According to DFT-r2SCAN, Ca2MgGeN [P4/mmm] (remark: doubtful) has an elastic constant C33 of 138.7 GPa.

At the AM05 level, Mg2ZnBN3 [P63/mmc] shows an elastic constant C33 of 252.0 GPa, an elastic constant C44 of 20.38 GPa, a Poisson's ratio (Hill average) of 0.357, a longitudinal speed of sound in a polycrystal of 7.194 km/s, a transverse speed of sound in a polycrystal of 3.391 km/s and an elastic Debye temperature of 493.2 K.

According to rev-vdW-DF2, Pt3Se2 [R32] has an elastic constant C33 of 205.1 GPa, an elastic constant C44 of 6.35 GPa, a Poisson's ratio (Hill average) of 0.424, a longitudinal speed of sound in a polycrystal of 3.461 km/s, a transverse speed of sound in a polycrystal of 1.255 km/s and an elastic Debye temperature of 158.5 K.

At the DFT-PBEsol level, Co4Ga3Pb [R-3m] shows an elastic constant C33 of 142.7 GPa, an elastic constant C44 of 39.88 GPa, a Poisson's ratio (Hill average) of 0.352, a longitudinal speed of sound in a polycrystal of 4.445 km/s, a transverse speed of sound in a polycrystal of 2.123 km/s and an elastic Debye temperature of 301.5 K.

According to DFT-PBEsol, Sc4PtNi2Ge [R-3m] has an elastic constant C33 of 198.1 GPa, an elastic constant C44 of 40.59 GPa, a Poisson's ratio (Hill average) of 0.345, a longitudinal speed of sound in a polycrystal of 4.992 km/s, a transverse speed of sound in a polycrystal of 2.428 km/s and an elastic Debye temperature of 319.1 K.

According to DFT-PBEsol, CaAu2 [P6/mmm] has an elastic constant C33 of 60.88 GPa, an elastic constant C44 of 21.74 GPa, a Poisson's ratio (Hill average) of 0.376, a longitudinal speed of sound in a polycrystal of 2.938 km/s, a transverse speed of sound in a polycrystal of 1.312 km/s and an elastic Debye temperature of 157.9 K.

At the DFT-r2SCAN level, Nb10Sn7 [P-31m] (on the lattice of Nb10Pb7) shows an elastic constant C33 of 101.8 GPa, an elastic constant C44 of 50.86 GPa, a Poisson's ratio (Hill average) of 0.278, a longitudinal speed of sound in a polycrystal of 4.317 km/s, a transverse speed of sound in a polycrystal of 2.395 km/s and an elastic Debye temperature of 287.0 K.

At the DFT-r2SCAN level, Sr2ZrO2Se2 [I4/mmm] shows an elastic constant C33 of 98.88 GPa, an elastic constant C44 of 34.10 GPa, a Poisson's ratio (Hill average) of 0.227, a longitudinal speed of sound in a polycrystal of 5.250 km/s, a transverse speed of sound in a polycrystal of 3.121 km/s and an elastic Debye temperature of 375.4 K.

At the PBEsol+U level, RbNiO6I [P312] shows an elastic constant C33 of 62.74 GPa, an elastic constant C44 of 14.89 GPa, a Poisson's ratio (Hill average) of 0.285, a longitudinal speed of sound in a polycrystal of 4.660 km/s, a transverse speed of sound in a polycrystal of 2.556 km/s and an elastic Debye temperature of 344.2 K.

At the DFT-PBEsol level, CsScS2 [P63/mmc] shows an elastic constant C33 of 110.7 GPa, an elastic constant C44 of 29.67 GPa, a Poisson's ratio (Hill average) of 0.248, a longitudinal speed of sound in a polycrystal of 4.762 km/s, a transverse speed of sound in a polycrystal of 2.755 km/s and an elastic Debye temperature of 312.3 K.

At the DFT-PBEsol level, MgTl2Se4 [P-42m] shows an elastic constant C33 of 33.81 GPa, an elastic constant C44 of 19.69 GPa, a Poisson's ratio (Hill average) of 0.291, a longitudinal speed of sound in a polycrystal of 2.770 km/s, a transverse speed of sound in a polycrystal of 1.504 km/s and an elastic Debye temperature of 163.1 K.

According to DFT-r2SCAN, Sc4InGaN2 [P-6m2] has an elastic constant C33 of 221.5 GPa, an elastic constant C44 of 74.19 GPa, a Poisson's ratio (Hill average) of 0.216, a longitudinal speed of sound in a polycrystal of 6.636 km/s, a transverse speed of sound in a polycrystal of 3.995 km/s and an elastic Debye temperature of 517.3 K.